Calculated properties

formula & space group & case & method & remark & net spin on the atom (in its Voronoi cell) [electrons] \\
\hline
monoclinic zirconia & P2$_1$/c, monoclinic & Cl-on-O substitution next to a Nb-on-Zr substitution, charge +1, spin 1/2, on the O site with 3 Zr at a mean 2.09 Å, about C1 symmetry, nucleus: Zr with 7 O at 2.05 to 2.26 Å, 3.48 Å from the atom with the most spin & r2SCAN on HSE06 geometries & - & 0.007 \\
hexagonal lanthanum oxide & - & Sn-on-La substitution, charge -2, spin 1/2, about C1 symmetry, nucleus: La with 7 O at 2.32 to 2.81 Å, 4.03 Å from the atom with the most spin, mean of 2 alike & r2SCAN on HSE06 geometries & this charge is never the stable one & 0.006 \\